* cubic diamond (C), (Mg_C–Vac_C) defect complex, charge -3, spin 1/2, about Ci symmetry, nucleus: C with 4 C at 1.53 to 1.55 Å, 3.86 Å from the atom with the most spin, mean of 2 alike: r2SCAN on HSE06 geometries (remark: in a test radical the isotropic part was over 25% off the all-electron value) isotropic ¹³C hyperfine coupling constant 7.86 MHz, ¹³C anisotropic hyperfine parameter b (A∥ = a + 2b) 1.54 MHz
* 4H-SiC (P63mc), B on C's site next to Mg on Si's site, 4H polytype, charge 0, spin 1/2, on the hexagonal site of Si and the quasi-cubic site of C, about C1 symmetry, nucleus: C with 3 Si at 1.83 to 1.85 Å and 1 Mg at 2.07 Å, 3.43 Å from the atom with the most spin: PBEsol on HSE06 geometries (remark: this charge is never the stable one) isotropic ¹³C hyperfine coupling constant 7.35 MHz, ¹³C anisotropic hyperfine parameter b (A∥ = a + 2b) 9.44 MHz, atomic spin population (Voronoi partitioning) 0.096 electrons